yttrium tantalate (P4̄m2)
functional: LDA
remark: doubtful
hole eff. mass (directional harmonic avg.): 1.410 m_0